Computed values

Task: estimate the r2SCAN result for SrSm2Al2O7 (I4/mmm).
Answer: density 6.71 g/cm³ and energy above competing phases -19 meV/atom

Task: estimate the r2SCAN result for YScSi2O7 (P2/c).
Answer: density 3.72 g/cm³, energy above competing phases 8 meV/atom and cohesive energy 6.86 eV/atom

Q: What does r2SCAN give for ThFeAl4 (Cmcm)?
A: The density is 6.01 g/cm³, the energy above competing phases is 74 meV/atom, the cohesive energy is 4.49 eV/atom and the states at Fermi level is 0.50 per eV per atom.

Task: estimate the r2SCAN result for tetragonal TiIr.
Answer: density 13.41 g/cm³, cohesive energy 6.84 eV/atom and states at Fermi level 0.932 per eV per atom

Q: What does r2SCAN+rVV10 give for Cs2SiI6 (Fm-3m)?
A: The density is 4.78 g/cm³, the energy above competing phases is 55 meV/atom and the cohesive energy is 2.64 eV/atom.

Q: What does r2SCAN+rVV10 give for Y5Ge6 (Cmmm)?
A: The density is 6.01 g/cm³, the energy above competing phases is 45 meV/atom, the cohesive energy is 5.09 eV/atom and the states at Fermi level is 0.38 per eV per atom.

Q: What does r2SCAN+rVV10 give for MgBeSe2 (I-42d)?
A: The density is 3.76 g/cm³, the energy above competing phases is 53 meV/atom and the cohesive energy is 3.93 eV/atom.

Q: What does r2SCAN give for Ba2InSbO6 (Fm-3m)?
A: The density is 7.08 g/cm³, the energy above competing phases is -73 meV/atom and the cohesive energy is 5.02 eV/atom.
When Ba2InSbO6 (tetragonal) is measured, the density is 7.33 g/cm³.

Task: estimate the r2SCAN+rVV10 result for BaLu2O4 (Pnma).
Answer: density 8.92 g/cm³, energy above competing phases -9 meV/atom and cohesive energy 6.91 eV/atom

Q: What does r2SCAN give for Th2MnC4 (Ibam)?
A: The density is 9.25 g/cm³, the energy above competing phases is 32 meV/atom, the cohesive energy is 6.82 eV/atom and the states at Fermi level is 0.38 per eV per atom.

Q: What does r2SCAN give for NiPd (R-3m)?
A: The density is 10.44 g/cm³, the energy above competing phases is 49 meV/atom, the cohesive energy is 4.34 eV/atom and the states at Fermi level is 0.49 per eV per atom.

Task: estimate the r2SCAN result for CsInH4 (I41/amd).
Answer: density 3.34 g/cm³, energy above competing phases 24 meV/atom and cohesive energy 2.22 eV/atom

Q: What does r2SCAN+U give for manganese tris(metaphosphate) (Cc)?
A: The density is 3.05 g/cm³ and the energy above competing phases is -27 meV/atom.

Task: estimate the r2SCAN+U result for 3R-copper(I) ferrite.
Answer: density 5.48 g/cm³ and energy above competing phases 7 meV/atom
As measured, it has a density of 5.41 g/cm³ (delafossite, natural mineral).

Q: What does r2SCAN give for Zr2Be17 (R-3m)?
A: The density is 3.12 g/cm³, the energy above competing phases is -26 meV/atom, the cohesive energy is 4.25 eV/atom and the states at Fermi level is 0.16 per eV per atom.
Measurements on Zr2Be17 (R-3m) find a density of 3.08 g/cm³ (X-ray).

Task: estimate the r2SCAN result for Zr3TiCu2 (P4mm).
Answer: density 6.81 g/cm³, energy above competing phases 15 meV/atom, cohesive energy 5.03 eV/atom and states at Fermi level 0.54 per eV per atom

Task: estimate the r2SCAN result for AgAsO2 (P21).
Answer: density 6.03 g/cm³, energy above competing phases 71 meV/atom and cohesive energy 3.72 eV/atom

Task: estimate the r2SCAN+U+rVV10 result for CaVO2 (R-3m).
Answer: density 4.45 g/cm³ and energy above competing phases 21 meV/atom

Q: What does r2SCAN give for MgAl2GeN4 (I-42m)?
A: The density is 3.89 g/cm³, the energy above competing phases is 38 meV/atom and the cohesive energy is 5.14 eV/atom.

Q: What does r2SCAN give for Sc2Ni3Ga5 (Cmc21)?
A: The density is 6.85 g/cm³, the energy above competing phases is 50 meV/atom, the cohesive energy is 4.20 eV/atom and the states at Fermi level is 0.40 per eV per atom.

Task: estimate the r2SCAN result for Ca2TiO4 (I4/mmm).
Answer: density 3.68 g/cm³, energy above competing phases 43 meV/atom and cohesive energy 6.23 eV/atom

Q: What does r2SCAN+rVV10 give for CaAl2Si2-type BaMg2As2?
A: The density is 4.17 g/cm³, the energy above competing phases is -127 meV/atom and the cohesive energy is 3.55 eV/atom.

Q: What does r2SCAN+rVV10 give for SbHPOBr3F6 (Pnma)?
A: The density is 3.57 g/cm³, the energy above competing phases is 130 meV/atom and the cohesive energy is 3.41 eV/atom.

Task: estimate the r2SCAN result for ZrNb2O6 (P42/mnm).
Answer: density 5.62 g/cm³, cohesive energy 6.97 eV/atom and states at Fermi level 0.226 per eV per atom